DFT results

orthorhombic YAl7N8 [Cmmm], C on the N site (C_N) (site 2 of 3), 6.25% C by PBEsol (remark: doubtful: the moment doesn't fit the electron count, so bands are partly filled on this k-mesh) -> total magnetic moment per cell 0.741 μ_B, maximum local spin moment 0.179 μ_B
trigonal ordered AlAs0.5Sb0.5 [P3m1] by PBE+D3 (remark: doubtful: it includes the strain energy of another functional's geometry) -> formation energy from the elements -0.3 eV atom⁻¹
monoclinic TaZrS4 [P2/m] by PBE+D3(BJ) -> volume 20 Å3/atom
Bi2TiAlO6 [I4mm] by PBEsol -> density of states N(E) averaged over approximately EF ± 0.4 eV 0.265 states/eV per atom, spin polarisation of the electronic states near the Fermi level 25.31 %, maximum local spin moment 0.315 μ_B
tetragonal TaMo5 [P4/mmm] by EAM (force field) -> volume 16 Å3/atom
monoclinic TaMoS4 [Cm] by optB88-vdW -> density of states N(E) averaged over approximately EF ± 0.2 eV 0.441 states/eV per atom
trigonal ordered InSe0.75S0.25 [P3m1], neutral interstitial In (In_i), 32-atom cell, from the pure elements by PBE+D3 (remark: doubtful: it includes the strain energy of another functional's geometry) -> E_form 1.7 eV
monoclinic HfSe2(001) surface [P21/c], 9.9 Å film by PBEsol -> electron affinity 4.4 eV
bcc Ni by PET-OMat-S (machine-learned potential) -> C11 155.7 GPa, C12 221.9 GPa, C44 156.6 GPa
TaNb5N6 [R32] by PBE -> formation energy from the elements -1.2 eV atom⁻¹
tetragonal NaAg2SbS4(100) surface [I-42m], 9.1 Å film by LDA -> average nearest-neighbor distance ⟨dNN⟩ 2.398 Å, film thickness t from the outermost nuclear positions 8.913 Å, minimum distance between any two atoms 2.329 Å
orthorhombic Ti3CN2 [Immm] by PET-OMAD-S (machine-learned potential) -> volume 9 Å3/atom
rhombohedral ordered AlP0.75As0.25 [R3m], neutral interstitial As (As_i), 48-atom cell by PBEsol -> maximum host-atom displacement Δr_max 0.867 Å
tetragonal RuRhAl2(110) surface [P4/mmm], 8.4 Å film by BLYP -> density of states N(E) averaged over approximately EF ± 0.2 eV 0.611 states/eV per atom
KBiS2, (11-20) slab, about 10 Å thick, with Na for the outermost K by WC -> electron affinity 3.6 eV
monoclinic ordered Sn0.8Ge0.2Se0.2Te0.8 [Cm], neutral Ge-on-Te antisite (Ge_Te) (site 3 of 4), 30-atom cell by PBEsol -> average nearest-neighbor outward relaxation at the defect site -0.255 Å, maximum host-atom displacement Δr_max 0.298 Å
AlAs(110) surface, 4.0 Å film by PET-MAD-S 1.6 (machine-learned potential) -> E_surf 0.7 J/m²
rhombohedral La3Pd2 [R-3] by rSCAN -> density of states N(E) averaged over approximately EF ± 0.4 eV 0.999 states/eV per atom
hexagonal LaZn3PbSi [P63/mmc] by revTPSS -> theoretical Eg 0.0 eV
MgHg2Zn3S6 [Cm] by PBEsol -> theoretical widest band gap in the vicinity of the Fermi level 1.119 eV, theoretical HOMO-LUMO energy gap ΔEHL 1.119 eV
trigonal LiTi3Se6 [P-3m1], neutral Ti monovacancy (V_Ti) (site 1 of 2), 30-atom cell by rev-vdW-DF2 -> density of states N(E) averaged over approximately EF ± 0.4 eV 0.446 states/eV per atom
Sc2In2GaN5 [Cm], neutral In-on-Sc antisite (site 1 of 2), 30-atom cell by PBE -> theoretical widest band gap in the vicinity of the Fermi level 1.465 eV, theoretical HOMO-LUMO energy gap ΔEHL 1.465 eV
hexagonal TiPdGe [P-62m], Sn on the Ge site (Sn_Ge) (next to 6 Pd and 3 Ti), 1 in 9 by r2SCAN -> ΔE_sub 0.8 eV
monoclinic ordered MoS1.5Se0.5 [Cm], two-dimensional (2D) nanosheet, 2 layers by r2SCAN -> theoretical minimum direct band gap 1.409 eV